| crystal | system | method | remark | result |
|---|---|---|---|---|
| amorphous In-Ga mixed oxide with a molar In-to-Ga ratio of 1:2 | Ga atom (bonded to 4 O; 3.95 Å from the defect) (the lower in coupling of 2 such) at interstitial H (charge -1; as a hydroxyl; nearest metals Ga at 2.5 Å, In at 2.7 Å, Ga at 3.1 Å, In at 3.2 Å and Ga at 3.2 Å) | r²SCAN | such values missed their lab check; a learned potential made the glass; the structure isn't a minimum in HSE06; metals trap two of the electrons, and in HSE06 such forms are almost never as stable as charge +1; includes a lasting rearrangement of the glass | ⁷¹Ga NMR quadrupolar coupling parameter C_Q 13.6 MHz; η (EFG) 0.65 |
| the aqueous cleavage of the Si-O bond of Si(OH)3-OB(OH)2 (a cluster model of borosilicate glass) by H2F3⁻ | 3 further explicit waters, etchant at 1 mol/L, associative path | ωB97M-V/SMD//B3LYP-D4 | this method missed its lab check | contribution of the gas-phase electronic energy to Δ‡G at T = 25 °C -122.6 kJ/mol; solvation part of ΔG_act (continuum model, T = 25 °C) 82.8 kJ/mol; zero-point correction to the Gibbs free energy barrier at 25 °C 16.3 kJ/mol; thermal enthalpy contribution to the Gibbs free energy of activation at 25 °C -2.9 kJ/mol; contribution of the entropy of activation to ΔG‡ at 25 °C (−TΔS‡) 60.7 kJ/mol |
| β-Si3N4(0001) with a mixed termination of 6.0 NH2 nm⁻² and 6.0 NH nm⁻² | etch step (*N)2(*NH)Si(SH) + HF(g) + H2O(g) → (*N)2SiF(SH) + *NH2 + H2O(g) (HF breaking the Si-N back bond (to *NH), with H2O as the proton's relay), supercell cross-section 1.50 nm² | rev-vdW-DF2//r2SCAN+rVV10 | not checked against measurements; other bonds change too | rxn energy (sep. reactants → sep. products, best site found) 1.24 eV |
| Al(hfac)(CH3) adsorbed on Rh(100) | hfac: hexafluoroacetylacetonate | rev-vdW-DF2 | this method missed its lab check | formation energy relative to Al(s), CH4(g), H2O(g), HF(g) and H2(g) 5.50 eV |
| α-GeSe | silver in an interstitial position (Ag_i) | DD-RSH-CAM | a lower state may be missing; less sure for a partly filled d or f shell; this method missed its lab check | transition level (+1/−1) above Ev 1.02 eV; transition level (+1/−1) below Ec 0.29 eV |
| reaction Al(acac)Cl2* → AlCl2* + acac* on Al/Cu-terminated η2-CuAl(001) (axes b < c < a) | acac: acetylacetonate | rev-vdW-DF2 | the saddle has no imaginary mode on a rigid slab; the barrier may be too low, as DFT didn't follow the whole path | r(Al···O) of the scissile bond in the transition structure 2.85 Å; q_ads(TS), net Bader charge -2.11 e; ΔZPE‡ (forward) -0.04 eV |
| amorphous Ga-Zn mixed oxide with a molar Ga-to-Zn ratio of 2:1 | O atom (bonded to 2 Ga and 1 Zn at 1.84 to 1.98 Å), pristine structure from quench run 7 | r²SCAN | such values missed their lab check; a learned potential made the glass | nuclear quadrupole coupling constant C_Q of ¹⁷O 4.24 MHz; η (EFG) 0.51 |
| α-cristobalite SiO2(101) surface with 4.9 single silanol groups per nm² | band of the Hf-Cl stretch of Cl bonded to Hf (mixed with the torsion of OH bonded to Si; one mode per cell) at the reacting site after the step O-HfCl3* + O → O-HfOCl2* + Cl (earlier: HfCl4 binds at O-H and loses Cl as HCl), supercell cross-section 1.6 nm² | rev-vdW-DF2 | such values missed their lab check in r2SCAN+rVV10; the product may have lower forms; less sure, as it couples to atoms that were held | harmonic frequency 332 cm^-1 |
| one Li atom on free-standing pristine graphene, at 2% biaxial tension | - | rev-vdW-DF2 on r2SCAN+rVV10 geometries | the same calculation in r2SCAN+rVV10 missed its lab check | E_bind at the most favourable binding site, free-atom reference, positive when bound 1.50 eV; transition-state energy relative to the isolated atom, for passage through the sheet 5.12 eV |
| transition state of the gas-phase oxidative addition Ru(cymene) + H2S → RuH(cymene)(SH) | singlet path; cymene: p-cymene | ωB97X-D3(BJ) | spin-contaminated | r(S–H) for the bond being broken 1.38 Å; Mayer bond order of the breaking S–H bond 0.86; forming Ru–S bond length 2.40 Å; Mayer bond order (MBO) of the Ru–S bond being formed 0.57; forming Ru–H bond length 2.23 Å; Mayer bond order (MBO) of the Ru–H bond being formed 0.12 |
| hydroxylated (0001) slab of hexagonal La2O3 (OH coverage: 10.0 nm⁻²) | C atom (bonded to O and 2 C, and to O of the surface) of intact adsorbed hexafluoroacetylacetone (enol), adsorbed at a surface density of 0.83 × 10¹⁴ per cm² | r2SCAN+rVV10 | one of several forms of this termination; the surface is metastable, as it has a lower form; a bond of the surface opens | C–O bond length 1.43 Å; minimum C–C bond length 1.51 Å; largest bond length d(C–C) 1.55 Å; length of the C-O bond to the substrate 1.38 Å; z − z(top heavy atom of the adsorbate-free surface) 1.2 Å |
| hexagonal GaN | complex of a vacancy on the nitrogen sublattice and oxygen incorporated on the nitrogen sublattice (V_N–O_N), total magnetization (μB): 1 for q = +1, 0 for q = 0 | HISS | such values missed their lab check | Eem^vert (e⁻ capture, initial q = +1) 0.20 eV; vertical defect-to-conduction-band transition energy, initial charge 0 1.91 eV; vertical emission energy for recombination of a valence band hole with the defect in charge state 0 2.15 eV; vertical optical ionization energy, hole to the valence band, initial charge state +1 3.86 eV |
| α-AlF3(01-12) at its fivefold site | ligand transfer F* + HCl → Cl* + HF, which hands Cl to a top Al atom (originally bonded to 5 F), 1.92 nm² cell | rev-vdW-DF2//r2SCAN+rVV10 | r2SCAN+rVV10 missed its lab check on barriers; no saddle was found; the ligand ends on another atom | barrier height measured from the adsorbed state 1.29 eV |
| In-Ga-Zn oxide (amorphous, 2:1:3 metal atomic ratio) | Ga atom (bonded to 5 O; 3.78 Å from the defect) at interstitial H (charge +1; as a hydroxyl; nearest metals Ga at 2.4 Å, Zn at 2.6 Å, Zn at 2.7 Å, In at 2.7 Å and Ga at 3.0 Å) | HSE06 on r2SCAN geometries | such values missed their lab check; a learned potential made the glass | ⁷¹Ga NMR quadrupolar coupling parameter C_Q 9.7 MHz |
| the reaction CH2C(O)CHCO* → CH2C(CH)O* + CO* on Pt(111) | - | r2SCAN+rVV10//rev-vdW-DF2 | the same calculation in rev-vdW-DF2 missed its lab check | activation barrier relative to the adsorbed reactant 1.04 eV |
| the reaction CH3N* → CH3* + N* on Al-terminated Ni2Al3(10-11) | - | rev-vdW-DF2 | not checked against measurements | ΔE_rxn (species adsorbed separately) -1.14 eV |
| InMe3 adsorbed on InP(100)-(2×2), ending in P dimers with one H each | coverage 0.72 per nm², reacted: split into InC2H6 (on P) and CH3 (on P), 1 In-C bond opened | rev-vdW-DF2//r2SCAN+rVV10 | not checked against measurements; other products may be lower | adsorption energy with surface reaction, referenced to the gas-phase molecule (exothermic negative) -2.01 eV |
| Zn0.67Mg0.33O:Ce with compensating cation vacancies, layered hexagonal with the layers fixed flat, cation-site fractions 4.17% Ce and 4.17% vacant | unstressed, disorder represented by a single Zn28Mg16Ce2O48 quasirandom cell | r²SCAN | not checked against measurements | a-axis length 3.469 Å; cell length c 4.407 Å |
| Ge(100)-2×1 surface saturated with H–Ge–Ge–OH dimers, all oriented the same way within a row | Si atom (in HISi; bonded to H and I, and to 2 O of the surface) of reacted SiH2I2 (split into H3IO2Si (with H2O2 from the slab, with no bond to the surface), H (on Ge) and I (on Ge)), adsorbed at a surface density of 0.78 × 10¹⁴ per cm² | r2SCAN+rVV10 | other products may be lower | Si–H bond length 1.48 Å; Si–I bond length 2.47 Å; length of the shortest bond from silicon to surface oxygen 1.62 Å; maximum Si–O bond distance to the substrate 1.63 Å; z − z(top heavy atom of the adsorbate-free surface) 1.1 Å |
| an extra Ir atom in phosphosilicate glass with one P to eight Si | charge -1, Fermi level at mid-gap, mean over cells' lowest sites | r²SCAN | not checked against measurements; the glass is a bond-switching model | solution energy with respect to elemental bulk Ir 5.28 eV; dissolution energy with respect to a free Ir atom -1.83 eV |
| amorphous In-Ga oxide (In:Ga = 1:5) | O atom (bonded to 3 Ga; 2.08 Å from the defect) at an O vacancy (charge +2; the missing O was bonded to 1 In and 2 Ga; nearest metals Ga at 1.9 Å, In at 2.2 Å, Ga at 2.3 Å, Ga at 3.2 Å and Ga at 3.3 Å) | HSE06 on r2SCAN geometries | such values missed their lab check; a learned potential made the glass | nuclear quadrupole coupling constant C_Q of ¹⁷O 6.19 MHz |
| ligand-exchange reaction SiH3N(CH3)2(g) + In(CH3)3(g) → SiH2(CH3)(N(CH3)2)(g) + InH(CH3)2(g) | - | transition-state theory with Eckart tunneling on PBE0-D3(BJ)//ωB97X-D3(BJ) | not checked against measurements | log10 k at 100 °C (high-pressure limit, k in cm³ molecule⁻¹ s⁻¹) -27.3; log10 k at 200 °C (high-pressure limit, k in cm³ molecule⁻¹ s⁻¹) -25.0; log10 k at 300 °C (high-pressure limit, k in cm³ molecule⁻¹ s⁻¹) -23.5; log10 k at 400 °C (high-pressure limit, k in cm³ molecule⁻¹ s⁻¹) -22.4 |
| baddeleyite-type HfO2 | complex of hydrogen in an interstitial position and sulfur incorporated on the oxygen sublattice (H_i–S_O), charge +3, on the O site with 3 Hf at 2.04 to 2.14 Å, atom: Hf with 6 O at 2.02 to 2.30 Å and 1 S at 2.50 Å, 2.3 Å from the defect | HSE06 ΔSCF on r2SCAN geometries | such values missed their lab check, which had only other elements; the frozen core may make Hf's shifts 10 to 20% too large | change in hafnium 4f binding energy from its perfect-crystal value 0.67 eV |
| F on O's site in amorphous Ga-Zn oxide (Ga:Zn = 1:5) | at an O site originally bonded to Ga at 1.80 Å, Ga at 1.82 Å, Zn at 1.96 Å | HSE06 | a learned potential made the glass; not checked against measurements; one site in one model; includes a lasting rearrangement of the glass | Fermi level, counted upwards from the conduction band minimum, at which the ion takes two electrons and parts into a neutral O vacancy and a distant ion (charge +1) 0.39 eV |